We ran r²SCAN on WS2 with 25% MoS2, doped with 10^16.8 cm⁻³ Ta, grown at 800 °C with anion share 1 and 10^−4 bar of hydrogen, annealed at 675 °C (remark: hydrogen from H2 or its compound with the anion, whichever gives it the lower chemical potential) and found that its log₁₀(p/cm⁻³) is 16.65 and its dopant supersaturation is -1.26 eV.
When monoclinic calcium hypophosphite (space group C2/c) is calculated with r2SCAN meta-GGA, the cell volume per atom is 12.8 Å³/atom.
When orthorhombic IrThYb (space group Cmcm) is calculated with r²SCAN+rVV10, the density is 12.36 g/cm³, the decomposition energy (negative if stable) is 40 meV/atom, the cohesion energy is 6.08 eV/atom and the density of states at the Fermi level is 0.85 per eV per atom.
When the point defect S_Cl in trigonal lithium hafnium chloride (space group P-31m) is calculated with the study of a defect (r²SCAN+rVV10, against HSE06's band edges), the E_form (mid-gap Fermi level, growth conditions favoring the defect) is 1.32 eV.